Calculated properties

r2SCAN+rVV10 run on PdPtB (No. 43) finished: density of states within about 0.4 eV of the Fermi level = 0.251 states/eV per atom
GFN1-xTB (tight binding) run on SnSi5 (No. 156) (remark: without LO-TO splitting) finished: highest zone-center phonon = 456 cm⁻¹
DFT (PBEsol) run on GdLaO3 (No. 194) finished: magnetic moment = 1.40 μB per atom
DFT (LDA) run on pyrite-type germanium(IV) oxide finished: bulk modulus = 255 GPa; vs observed: GeO2 (rutile, P42/mnm): bulk modulus 257.6 GPa (ultrasonics)
DFT (PBEsol) run on cubic strontium ferrate(IV), (111) plane strained biaxially by +2%, remaining dimensions unchanged finished: density of states within about 0.2 eV of the Fermi level = 0.229 states/eV per atom, spin polarisation near the Fermi level = -27.47 %, largest spin moment on one atom = 2.817 μB, energy relative to the unstrained cell = 10.61 meV/atom, mean in-plane stress, positive in tension = 7.821 GPa; vs observed: unstrained SrFeO3 (cubic perovskite, Pm-3m): ordered moment 2.7 μB (for Fe, spiral order, near-stoichiometric oxygen)
DFT (PBEsol) run on Ge2Sn2SeTe3 (No. 12) finished: volume = 27.3 Å³ per atom
SOGGA run on Fe4CoPt3B4 (Amm2) finished: density of states within about 0.4 eV of the Fermi level = 0.701 states/eV per atom, spin polarisation near the Fermi level = -42.43 %, largest spin moment on one atom = 2.661 μB
DFT (PBEsol) run on Pb3Cd2Te5 (R-3m) finished: volume = 30.6 Å³ per atom